Simulation summary

orthorhombic Na2FeBr4 (Cmmm, No. 65), chlorine at the bromine position (Cl_{Br}) (5-fold site), dopant: Cl, 12.5%; DFT-HSE06 (remark: doubtful: the cells may be in different spin or electronic states, so their differences needn't come from the stated change); calculated largest gap near EF 3.732 eV; calculated gap between the highest occupied and lowest unoccupied levels 3.732 eV
Zn2SiO4-II, indium at the silicon position (In_{Si}), 1 of 4 replaced; r²SCAN+rVV10; net spin magnetic moment per cell 1 Bohr magnetons; highest spin moment of any atom 0.132 Bohr magnetons